PBEsol run on LaCoPb (space group P4/nmm) finished: C11 = 106.2 GPa, C12 = 53.07 GPa, C13 = 36.52 GPa, C33 = 105.8 GPa, C44 = 5.60 GPa, Poisson's ratio (Voigt–Reuss–Hill average) = 0.361
PET-OMat-S (machine-learned potential) run on TiV4Nb (space group F-43m) finished: C11 = 162.4 GPa, C12 = 143.4 GPa, C44 = 0.02 GPa
PET-OMat-S (machine-learned potential) run on Hf2TiW3C2 (space group P3m1) finished: C11 = 204.5 GPa, C12 = 221.6 GPa, C13 = 110.1 GPa, C33 = 312.0 GPa, C44 = 21.32 GPa
PET-OMAD-S (machine-learned potential) run on Zr6W (space group R-3) finished: C11 = 121.3 GPa, C12 = 79.13 GPa, C13 = 68.11 GPa, C33 = 119.3 GPa, C44 = 2.83 GPa